Simulation summary

Task: estimate the PBEsol result for La3Au2N (space group Cmcm) (wavelength: 633, thickness: 10).
Answer: CIELAB b* 19, C* 21, solar absorptivity of a planar surface 47 %, luminous transmittance in daylight (10 nm film) 53 %, energy width of the hyperbolic regime 0.00 eV and polarization contrast in reflectance at 633 nm 12 points

Q: What does PBEsol give for ZrMo3N4 (space group Pm-3m) (wavelength: 633, thickness: 10)?
A: The CIELAB b* is 13, the C* is 16, the solar absorptivity of a planar surface is 20 %, the luminous transmittance in daylight (10 nm film) is 39 %, the energy width of the hyperbolic regime is 0.00 eV and the polarization contrast in reflectance at 633 nm is 0 points.

Task: estimate the r2SCAN+rVV10 result for ZrNi2Be3 (space group P6/mmm) (wavelength: 539, thickness: 10).
Answer: CIELAB b* 6, C* 6, solar absorptivity of a planar surface 36 %, luminous transmittance in daylight (10 nm film) 30 %, energy width of the hyperbolic regime 0.00 eV and polarization contrast in reflectance at 539 nm 8 points

Q: What does PBEsol give for Ti3Zn2Ga (space group Cmmm) (wavelength: 555, thickness: 200)?
A: The CIELAB b* is -1, the C* is 1, the solar absorptivity of a planar surface is 43 %, the luminous transmittance in daylight (200 nm film) is 0.00 %, the energy width of the hyperbolic regime is 0.00 eV and the polarization contrast in reflectance at 555 nm is 4 points.